Computed values

* AlN(10-10), with one NH2 on each top Al and one H on each top N, Cl atom (in Cl3Hf; bonded to Hf; accepting an H bond from N; one of 3 alike) of the adsorbed product of the step N-H* + HfCl4 → N-HfCl3* + HCl, coverage 1.08 per nm²: PBEsol ΔSCF on r2SCAN+rVV10 geometries (remark: its lab check passed, but had no case like this; the product may have lower forms) Cl 2p3/2 core-level binding energy (CLBE, from the surface's pre-adsorption vacuum level, aligned to one measured peak) 202.74 eV
* bare Co(0001), Cl atom (in AlCl; bonded to Al) of reacted AlCl3 (split into AlCl (on Co) and 2 × Cl (on Co)), coverage 1.19 per nm²: r2SCAN ΔSCF on r2SCAN+rVV10 geometries (remark: its lab check passed, but had no case like this; other products may be lower) binding energy of the Cl 2p3/2 photoemission line (zero at the Fermi level, calibrated using one measured line) 198.94 eV
* bare a-InGaZnO4, Cl atom (in ClH2Si; bonded to Si, and to Zn of the surface) of reacted SiH2Cl2 (split into ClH2Si (on O and Zn) and Cl (on Ga)), coverage 0.86 × 10¹⁴ cm⁻²: r2SCAN ΔSCF on r2SCAN+rVV10 geometries (remark: its lab check passed, but had no case like this; one small patch, and a learned potential made the glass; other products may be lower) Cl 2p3/2 core-level binding energy (CLBE, from the surface's pre-adsorption vacuum level, aligned to one measured peak) 206.15 eV
* (101)-oriented α-cristobalite SiO2 with a single-silanol surface concentration of 4.9 × 10¹⁴ cm⁻², Cl atom (in Cl4Ta; bonded to Ta) of the adsorbed product of the step O-H* + TaCl5 → O-TaCl4* + HCl, coverage 0.61 × 10¹⁴ cm⁻²: r2SCAN ΔSCF on r2SCAN+rVV10 geometries (remark: its lab check passed, but had no case like this; the product may have lower forms) Cl 2p3/2 core-level binding energy (CLBE, from the surface's pre-adsorption vacuum level, aligned to one measured peak) 205.39 eV
* clean Ru(0001) surface, Cl atom (bonded to 3 Ru of the surface) of reacted HCl (split into Cl (on Ru) and H (on Ru)), coverage 0.99 × 10¹⁴ cm⁻²: r2SCAN ΔSCF on r2SCAN+rVV10 geometries (remark: other products may be lower) binding energy of the Cl 2p3/2 photoemission line (zero at the Fermi level, calibrated using one measured line) 198.86 eV
* surface-hydroxylated m-HfO2(-111) (2.3 OH_t and 2.3 OH_br per nm²), Cl atom (bonded to Si, and to Hf of the surface; Cl-Si 2.14 Å, Cl-surface Hf 2.99 Å) of intact adsorbed SiCl4, coverage 0.76 × 10¹⁴ cm⁻²: r2SCAN ΔSCF on r2SCAN+rVV10 geometries (remark: its lab check passed, but had no case like this; at best metastable, as a reacted form is lower) Cl 2p3/2 core-level binding energy (CLBE, from the surface's pre-adsorption vacuum level, aligned to one measured peak) 204.93 eV
* Mo(110), with half a layer of O in threefold hollows (2×1), Cl atom (in Cl3Hf; bonded to Hf) of reacted HfCl4 (split into Cl3Hf (on Mo and O) and Cl (on Mo)), coverage 0.89 per nm²: RPBE ΔSCF on r2SCAN+rVV10 geometries (remark: its lab check passed, but had no case like this; other products may be lower) binding energy of the Cl 2p3/2 photoemission line (zero at the Fermi level, calibrated using one measured line) 199.17 eV
* bare Pnma-NiSi(010) (shortest cell edge along b), Cl atom (in Cl3OW; bonded to W, and to Ni of the surface; one of 2 alike) of reacted WOCl4 (split into Cl3OW (on Ni and Si) and Cl (on Si)), coverage 0.89 × 10¹⁴ cm⁻²: r2SCAN ΔSCF on r2SCAN+rVV10 geometries (remark: its lab check passed, but had no case like this; the thin slab distorts; the surface is metastable, as it has a lower form; other products may be lower) binding energy of the Cl 2p3/2 photoemission line (zero at the Fermi level, calibrated using one measured line) 198.34 eV
* Ir(111), with a quarter layer of O in fcc hollows (2×2), Cl atom (bonded to W; Cl-W 2.31 Å) of intact adsorbed WCl5, coverage 0.98 per nm²: r2SCAN ΔSCF on r2SCAN+rVV10 geometries (remark: its lab check passed, but had no case like this; a bond of the surface opens) binding energy of the Cl 2p3/2 photoemission line (zero at the Fermi level, calibrated using one measured line) 197.79 eV
* bare α-Al2O3(0001), Cl atom (in Cl4Mo; bonded to Mo, and to Al of the surface; Cl-Mo 2.63 Å, Cl-surface Al 2.23 Å) of the adsorbed product of the step MoCl5 → MoCl4* + Cl*, coverage 0.73 per nm²: r2SCAN ΔSCF on r2SCAN+rVV10 geometries (remark: its lab check passed, but had no case like this; the product may have lower forms) Cl 2p3/2 core-level binding energy (CLBE, from the surface's pre-adsorption vacuum level, aligned to one measured peak) 204.29 eV
* dimerized (100) face of Si0.5Ge0.5, each dimer carrying OH on its silicon atom and H on its germanium atom, with the OH groups zigzagging from side to side along the row, Cl atom (in Cl3Hf; bonded to Hf; accepting an H bond from O; one of 3 alike) of the adsorbed product of the step O-H* + HfCl4 → O-HfCl3* + HCl, coverage 0.82 × 10¹⁴ cm⁻²: r2SCAN ΔSCF on r2SCAN+rVV10 geometries (remark: its lab check passed, but had no case like this; one random arrangement of the alloy; the product may have lower forms) Cl 2p3/2 core-level binding energy (CLBE, from the surface's pre-adsorption vacuum level, aligned to one measured peak) 204.45 eV
* pristine RuAl(110), Cl atom (in Cl3Ti; bonded to Ti, and to Ru of the surface; one of 3 alike) of reacted TiCl4 (split into Cl3Ti (on Al and Ru) and Cl (on Al and Ru)), coverage 1.00 × 10¹⁴ cm⁻²: r2SCAN ΔSCF on r2SCAN+rVV10 geometries (remark: its lab check passed, but had no case like this; other products may be lower) binding energy of the Cl 2p3/2 photoemission line (zero at the Fermi level, calibrated using one measured line) 198.71 eV
* clean C54 TiSi2(001) surface, Cl atom (bonded to 2 Ti of the surface) of adsorbed atomic Cl, coverage 0.64 × 10¹⁴ cm⁻²: PBEsol ΔSCF on r2SCAN+rVV10 geometries (remark: its lab check passed, but had no case like this; the thin slab distorts; the surface is metastable, as it has a lower form; includes a rearrangement of the slab; a bond of the surface opens) binding energy of the Cl 2p3/2 photoemission line (zero at the Fermi level, calibrated using one measured line) 198.80 eV
* a-Si3N4 surface at coverages of 4.3 nm⁻² for NH2 and 4.3 nm⁻² for NH, Cl atom (bonded to Zr; one of 4 alike) of intact adsorbed ZrCl4, coverage 0.86 × 10¹⁴ cm⁻²: r2SCAN ΔSCF on r2SCAN+rVV10 geometries (remark: its lab check passed, but had no case like this; one small patch, and a learned potential made the glass; the surface is metastable, as it has a lower form) Cl 2p3/2 core-level binding energy (CLBE, from the surface's pre-adsorption vacuum level, aligned to one measured peak) 202.30 eV
* (2×1)-reconstructed Si(100) surface with each dimer atom capped by one H, Cl atom (bonded to Ta; Cl-Ta 2.32 Å; one of 4 alike) of intact adsorbed TaCl5, coverage 0.85 × 10¹⁴ cm⁻²: r2SCAN ΔSCF on r2SCAN+rVV10 geometries (remark: its lab check passed, but had no case like this) Cl 2p3/2 core-level binding energy (CLBE, from the surface's pre-adsorption vacuum level, aligned to one measured peak) 203.84 eV
* clean W(110) surface, Cl atom (bonded to 3 W of the surface; one of 2 alike) of reacted TiCl4 (split into Cl2Ti (on W) and 2 × Cl (on W)), coverage 0.88 × 10¹⁴ cm⁻²: RPBE ΔSCF on r2SCAN+rVV10 geometries (remark: its lab check passed, but had no case like this; other products may be lower) binding energy of the Cl 2p3/2 photoemission line (zero at the Fermi level, calibrated using one measured line) 199.64 eV
* bare Rh(111), Cl atom (bonded to Nb) of intact adsorbed NbCl5, coverage 1.01 per nm²: PBEsol ΔSCF on r2SCAN+rVV10 geometries (remark: its lab check passed, but had no case like this; at best metastable, as a reacted form is lower; a charge-transfer final state, so the main line may lie higher) binding energy of the Cl 2p3/2 photoemission line (zero at the Fermi level, calibrated using one measured line) 197.57 eV
* bare TiN(100), Cl atom (bonded to Ti of the surface) of reacted ClF3 (split into Cl (on Ti) and 3 × F (on Ti)), coverage 0.86 per nm²: r2SCAN ΔSCF on r2SCAN+rVV10 geometries (remark: its lab check passed, but had no case like this; other products may be lower) binding energy of the Cl 2p3/2 photoemission line (zero at the Fermi level, calibrated using one measured line) 197.94 eV